Formula	Case	Theory	Remark	Increase in resistance-area product over the clean boundary [fΩ m²]	Specific resistance [fΩ m²]	1 − T̄ (T̄ = mean electron transmission probability) [%]	G/A (Landauer) [×10¹⁵ S/m²]
fcc Rh Σ11 (113)[1-10] symmetric tilt GB with Mg at the boundary	substituting for Rh, 2.78 solute atoms per nm²	LAK + Landauer transport	the same calculation in r2SCAN missed its lab check on pure metals' clean boundaries; may not be converged	0.19	0.376	47.3	1.258